Simulation summary

Calculations on an O vacancy with added NH near the interface of amorphous SiO2 on amorphous InGaZnO4 (a-SiO2 side of interface 1, d = 0.3 Å) with DFT (r2SCAN) (remark: one site in one model; a nearby site is lower; a lower state of another sort isn't counted; the passivant doesn't stay bonded at the defect; includes a wider rearrangement of the stack; not checked against measurements) yield a passivation reaction energy (negative if exothermic) exchanging atoms with N2 molecules and H2 molecules, Fermi level at mid-gap of amorphous InGaZnO4 of -0.90 eV and an energy of the passivation reaction with NH3 that releases H2 (negative = exothermic), E_F at midgap of amorphous InGaZnO4 of 0.09 eV.

With DFT (r2SCAN), we obtain for a Ga dangling bond (backed by three N) with added NH2 near the interface of HfO2 on GaN(0001) (distance from interface 1 0.7 Å, within GaN, (0001) Ga-face in contact with HfO2) (remark: one site in one model; the site was built around H, so may be tight; a lower structure may be missing; the passivant also bonds to other atoms; its depth differs with its charge; not checked against measurements) a passivation reaction energy (exothermic negative), exchanging atoms with N2 and H2 gas molecules, Fermi level at mid-gap of GaN of -1.76 eV and a passivation energy ΔE_pass with NH3 as precursor and 1/2 H2 as by-product (negative = exothermic), E_F at midgap of GaN of -0.77 eV.

With hybrid DFT (HSE06), we obtain for a Ga dangling bond (backed by two As and one O) with added NH2 near the interface of Al2O3 on cation-terminated In0.5Ga0.5As(001) (0.3 Å inside In0.5Ga0.5As from interface 2, where its bottom cation-terminated (001) surface meets Al2O3) (remark: one site in one model; the site was built around H, so may be tight; a lower structure may be missing; the passivant also bonds to other atoms; not checked against measurements) a passivation reaction energy (exothermic negative), exchanging atoms with N2 and H2 gas molecules, Fermi level at mid-gap of In0.5Ga0.5As of -0.95 eV and a passivation energy ΔE_pass with NH3 as precursor and 1/2 H2 as by-product (negative = exothermic), E_F at midgap of In0.5Ga0.5As of 0.17 eV.